Task: estimate the r²SCAN result for NiRhZn₆ (Fmmm).
Answer: electrons per atom (filled shells, Ni 3d) 9.1, band centre from the Fermi level (filled shells, Ni 3d) -1.66 eV, electrons per atom (filled shells, Rh 4d) 8.9, band centre from the Fermi level (filled shells, Rh 4d) -2.45 eV, electrons per atom (filled shells, Zn 3d) 10 and band centre from the Fermi level (filled shells, Zn 3d) -7.76 eV

Q: What does HSE06 give for RbH₂BrF₈ (C2/m)?
A: The theoretical band gap is 5.1 eV.

Q: What does r²SCAN give for Sc₅MgAs₆ (C2/m)?
A: The states at the Fermi level is 0.20 per eV per atom.

Q: What does r²SCAN give for ScGaO₃ (P6₃cm)?
A: The distance to the next valence band is 0.00 eV.

Task: estimate the HSE06 + SOC result for ZrTiSe₄ (P2/m).
Answer: electron mass in the lightest direction 0.38 m_e, electron mass in the heaviest direction 2.1 m_e, electron density of states mass 0.77 m_e, effective density of conduction states at 300 K 1.7e+19 per cm³, hole mass 0.23 m_e and hole mass in the lightest direction 0.16 m_e

Task: estimate the r²SCAN result for costibite CoSbS (Pmn21).
Answer: mean Bader charge (Co) 0.22 e, mean Bader charge (Sb) 0.55 e and mean Bader charge (S) -0.76 e

Task: estimate the r²SCAN result for Tl₂BiW₃O₁₂ (R3̄m).
Answer: electrons per atom (filled shells, Tl 6s) 1.9, band centre from the Fermi level (filled shells, Tl 6s) -4.02 eV, electrons per atom (filled shells, Tl 6p) 0.4, band centre from the Fermi level (filled shells, Tl 6p) -3.47 eV, electrons per atom (filled shells, Bi 6s) 1.5 and band centre from the Fermi level (filled shells, Bi 6s) -8.77 eV

Task: estimate the r²SCAN result for Sn₂SbO₆ (P4₂/mnm).
Answer: states at the Fermi level 0.23 per eV per atom

Q: What does r²SCAN+rVV10 give for BaAlBi2 (P4/nmm)?
A: The resistivity times mean free path along worst axis is 66.4 ×10⁻¹⁶ Ω m².

Task: estimate the r²SCAN result for BaCa2Si6 (Immm).
Answer: field gradient Vzz (Ba) 1.86 ×10²¹ V/m², field gradient's asymmetry (Ba) 0.50, quadrupole coupling size (Ba) 10.6 MHz, highest NQR line (Ba) 5.52 MHz, field gradient Vzz (Ca) 0.77 ×10²¹ V/m² and field gradient's asymmetry (Ca) 0.40

Task: estimate the r²SCAN result for Pd5Zn2As (Pbam).
Answer: interband ε2 (0.5 eV) 57, interband ε2 (0.75 eV) 73, interband ε2 (1 eV) 45, interband ε2 (1.25 eV) 28, interband ε2 (1.5 eV) 30 and interband ε2 (2 eV) 21

Q: What does r²SCAN give for Sr6ScGa(BO3)6 (R-3)?
A: The elastic constant (C11) is 153 GPa, the elastic constant (C12) is 53.8 GPa, the elastic constant (C13) is 62.9 GPa, the elastic constant (C33) is 227 GPa, the elastic constant (C44) is 51.8 GPa and the elastic constant (C14) is -0.2 GPa.